{"formula": "Ir3YB", "sg": "Pm-3m", "xc": "r²SCAN", "mass per unit volume [g/cc]": 15.17, "formation energy ΔEcp relative to the most competing phases [meV atom⁻¹]": 39, "E_coh per atom [eV per atom]": 7.03, "electronic density of states at the Fermi level N(EF) [per eV per atom]": 0.47}
{"formula": "Rh3Ni2Hf3B", "sg": "P-62m", "xc": "r²SCAN", "mass per unit volume [g/cc]": 12.70, "formation energy ΔEcp relative to the most competing phases [meV atom⁻¹]": 12, "E_coh per atom [eV per atom]": 6.48, "electronic density of states at the Fermi level N(EF) [per eV per atom]": 0.30}